DFT results

PtCoMnMg in F4̄3m, No. 216, on the lattice of MgMnRhPt by HSE06 hybrid DFT => second-order elastic constant C44 70.15 GPa, largest single-site spin moment (m_max) 4.261 μ_B, Poisson's ratio (Hill) 0.326, longitudinal sound velocity v_l (polycrystalline) 4.234 km/s, polycrystalline transverse sound velocity 2.152 km/s, elastic Debye temperature θ_D 291.9 K
Pb₂Au₂Mg₂Sr in R3̄m, No. 166 by PET-MAD-S 1.6 (machine-learned potential) => second-order elastic constant C44 17.14 GPa, Poisson's ratio (Hill) 0.308, longitudinal sound velocity v_l (polycrystalline) 2.708 km/s, polycrystalline transverse sound velocity 1.426 km/s, elastic Debye temperature θ_D 162.5 K